formula  symmetry  functional  atomic volume [Å³/atom]
Ti5NbRu6  Immm  DFT (r2SCAN)  14.6
K2CdCl2Br2  I4/mmm  DFT (PBEsol)  30.9
Cd3O2Cl2  P21/c  DFT (r2SCAN)  18.7
YbMgSn  P-62m  DFT (r2SCAN)  25.8
Be2ZnTe3  Cc  DFT (PBEsol)  23.8
Cr12GaSn2  I4/m  MACE-MPA-0 (machine-learned potential)  13.0
Al3Ga2P5  Imm2  MACE-MPA-0 (machine-learned potential)  20.8
YGaAl2  P4/mmm  DFT (PBEsol)  18.7
TiV4Mo  Cmmm  HISS  13.9
In2SeS  Imm2  rVV10  29.2
Pt4GaSn  P4/mmm  DFT (r2SCAN)  17.9
SrPtCuAs2  P4/nmm  DFT (r2SCAN)  19.5
GaAl4P2Sb3  Imm2  DFT (r2SCAN)  25.5
MgHfAs2  R3m  PET-OMAD-S (machine-learned potential)  20.5
Au2InBi  P-6m2  DFT (PBEsol)  23.5
Pt4Al3In3  Cm  DFT (PBEsol)  17.7